First-principles data

DFT (r2SCAN) gives the (10-10) surface of NaNd3GeS7 [P63] (ending in half a plane of Na over S) a Na surface-atom displacement along the outward normal, referenced to the slab center of 0.19 Å.
DFT (r2SCAN) gives a BaVO$_{5}$SeF(100) slab [Pbca] (outermost layer O (out of BaO), subsurface Se, O, 2 O, Ba (out of BaO), F, V, O, O, V, F and BaO) an O surface-atom displacement along the outward normal, referenced to the slab center of -0.21 Å.
DFT (r2SCAN) gives an Ir$_{2}$Sm$_{5}$(001) slab [C2/c] (outermost layer a half layer of Sm, subsurface Sm and SmIr) a Sm surface-atom displacement along the outward normal, referenced to the slab center of -0.14 Å.
DFT (r2SCAN) gives a Ru$_{4}$Zr$_{3}$Sb(10$\bar{1}$1) slab [R$\bar{3}$m] (outermost layer a half layer of Sb, subsurface Ru) a Sb surface-atom displacement along the outward normal, referenced to the slab center of -0.09 Å.